DFT results

We ran SevenNet-l3i5+D3(BJ) (machine-learned potential) on geikielite (magnesium titanate) (R-3) (under uniaxial strain of -4.5% in the [0001] direction) and found that its energy relative to the unstrained cell is 14.22 meV/atom and its uniaxial stress, positive in tension is -9.729 GPa. We ran r2SCAN meta-GGA on ordered Mg₀.₂₅Hg₀.₇₅S (R3m) (+1.6% equibiaxial strain in (0001)) and found that its energy relative to the unstrained cell is 3.757 meV/atom and its mean in-plane stress, positive in tension is 1.516 GPa. When AgC₅N₆H₃ (P2₁/c) (under uniaxial strain of +1.2% in the [001] direction) is calculated with GGA-PBEsol (remark: doubtful: the cell isn't fully relaxed), the energy relative to the unstrained cell is 0.233 meV/atom and the uniaxial stress, positive in tension is 0.574 GPa. We ran CHGNet 0.3.0+D3(BJ) (machine-learned potential) on Pb2LiCuS2F2 (P-4m2) (-3.6% biaxial strain in the (001) plane, other dimensions held) and found that its energy relative to the unstrained cell is 23.01 meV/atom and its mean in-plane stress, positive in tension is -6.598 GPa. When TaFeGa5 (P4/mmm) (-2.25% biaxial strain in the (001) plane) is calculated with PET-OMat-S (machine-learned potential), the energy relative to the unstrained cell is 9.617 meV/atom and the mean in-plane stress, positive in tension is -4.477 GPa. When Hf4AgIn3 (I4/mmm) (+3% biaxial strain in the (100) plane, other dimensions held) is calculated with PET-OMat-S (machine-learned potential), the energy relative to the unstrained cell is 22.88 meV/atom and the mean in-plane stress, positive in tension is 5.494 GPa. When strontium nickelate (P6₃mc) (-0.75% equibiaxial strain in (11-20)) is calculated with GGA-PBEsol, the energy relative to the unstrained cell is 0.995 meV/atom and the mean in-plane stress, positive in tension is -1.501 GPa. We ran CHGNet 0.3.0 (machine-learned potential) on Co1 Mo1 Ru3 Ti3 (P4mm) (+1% equibiaxial strain in (100)) and found that its energy relative to the unstrained cell is 0.886 meV/atom and its mean in-plane stress, positive in tension is 1.133 GPa. We ran GGA-PBEsol on Be1 Se1 Te1 Zn1 (Pmm2) (-3% equibiaxial strain in (010)) and found that its energy relative to the unstrained cell is 16.11 meV/atom and its mean in-plane stress, positive in tension is -3.953 GPa. When Cl4 Li2 Mn1 (I-42m) (+0.8% equibiaxial strain in (001)) is calculated with MACE-MPA-0 (machine-learned potential), the energy relative to the unstrained cell is 0.129 meV/atom and the mean in-plane stress, positive in tension is 0.099 GPa. We ran PET-MAD-S 1.6+D3(BJ) (machine-learned potential) on S6 Sn1 Zr2 (P-3m1) (-3.6% equibiaxial strain in (0001)) and found that its energy relative to the unstrained cell is 30.85 meV/atom and its mean in-plane stress, positive in tension is -6.256 GPa. When Mo3 Pt5 (Pmm2) (+3.6% strain along [100], no Poisson relaxation) is calculated with r2SCAN meta-GGA (remark: doubtful), the energy relative to the unstrained cell is 21.34 meV/atom. We ran SevenNet-l3i5 (machine-learned potential) on LiLu2NbO6 (P21/c) (+0.8% biaxial strain in the (010) plane) and found that its energy relative to the unstrained cell is 0.707 meV/atom and its mean in-plane stress, positive in tension is 1.157 GPa. When ordered Ba₀.₅Sr₀.₅NiSn (Cm) (+0.75% equibiaxial strain in (001)) is calculated with PET-MAD-S 1.6 (machine-learned potential), the energy relative to the unstrained cell is 0.688 meV/atom and the mean in-plane stress, positive in tension is 0.553 GPa. We ran PET-OMat-S (machine-learned potential) on Cr1 Ni6 Sn1 (P4/mmm) (under uniaxial strain of +2% in the [001] direction) and found that its energy relative to the unstrained cell is 2.195 meV/atom and its uniaxial stress, positive in tension is 2.990 GPa. When Br4 Fr3 K1 (Cmmm) (+3% strain along [010], no Poisson relaxation) is calculated with r2SCAN meta-GGA, the energy relative to the unstrained cell is 3.240 meV/atom and the uniaxial stress, positive in tension is 0.730 GPa.